r2SCAN+rVV10 run on PaScTe4 (C2/m) finished: E_exf per unit area = 17.7 meV Å⁻², exfoliation energy E_exf = 90 meV per atom, exfoliation energy for a more favorable stacking order = 18.0 meV Å⁻², monolayer ionization potential = 5.94 eV
r2SCAN+rVV10 run on SnZrSe3S (Pmn2_1) finished: E_exf per unit area = 16.4 meV Å⁻², exfoliation energy E_exf = 68 meV per atom, exfoliation energy for a more favorable stacking order = 17.1 meV Å⁻², single-layer electronic density of states at the Fermi energy = 0.09 per eV per atom, VB–CB overlap (monolayer) = 0.06 eV
r2SCAN+rVV10 run on YHBrCl (R3m) finished: E_exf per unit area = 13.2 meV Å⁻², exfoliation energy E_exf = 41 meV per atom, vacuum level difference between the two sides of the monolayer = 0.05 eV, single-layer thickness (outermost atoms, center to center) = 3.66 Å, layer strain upon isolation from the bulk = 0.0 %
r2SCAN+rVV10 run on Ta2CoSe6 (P-1) finished: E_exf per unit area = 20.7 meV Å⁻², exfoliation energy E_exf = 72 meV per atom, single-layer electronic density of states at the Fermi energy = 0.19 per eV per atom, VB–CB overlap (monolayer) = 0.57 eV, monolayer WF = 5.35 eV